Within r2SCAN meta-GGA, the (110) surface of Nb2Mo (I4/mmm) is found to have a surface energy of 2.5 J/m2.
The (100) surface of V-phase Sc2AlSi2 was studied in r2SCAN meta-GGA, where its surface energy equals 1.4 J/m2.
The (110) surface of Y2Mo3Si4 (P21/c) was studied in r2SCAN meta-GGA, where its surface energy equals 2.0 J/m2.
Within r2SCAN meta-GGA, the (01-12) surface of Ca3Lu4O9 (R32) is found to have a surface energy of 1.2 J/m2.
Within r2SCAN meta-GGA, the (10-12) surface of Y5Ge3 (P63/mcm) is found to have a surface energy of 1.2 J/m2.
Within DFT (PBEsol), the (100) surface of bismuth copper oxytelluride (BiCuOTe) (P4/nmm) is found to have a surface energy of 0.4 J/m2.
The (31-2) surface of Fe3Co7 (C2/m) was studied in r2SCAN meta-GGA, where its surface energy equals 2.5 J/m2.
The (10-1) surface of NiTeO4 (P21/c) was studied in r2SCAN+U, where its surface energy equals 1.1 J/m2.
The (110) surface of Zn2NCl (Pna21) was studied in r2SCAN meta-GGA, where its surface energy equals 0.7 J/m2.
The (010) surface of CaCu6Ge2 (Cmcm) was studied in r2SCAN meta-GGA, where its surface energy equals 1.0 J/m2.
The (113) surface of TiCuSiAs (P4/nmm) was studied in r2SCAN meta-GGA, where its surface energy equals 1.4 J/m2.
Within r2SCAN meta-GGA, the (151) surface of YCoSi2 (Cmcm) (spin-unpolarized) is found to have a surface energy of 1.7 J/m2.
Within r2SCAN meta-GGA, the (114) surface of Mo4FeB3 (I4/mcm) is found to have a surface energy of 3.4 J/m2.
Within r2SCAN meta-GGA, the (310) surface of cubic BaNbO3 is found to have a surface energy of 1.5 J/m2.
The (130) surface of MgZn4Se5 (I-4) was studied in r2SCAN meta-GGA, where its surface energy equals 0.5 J/m2.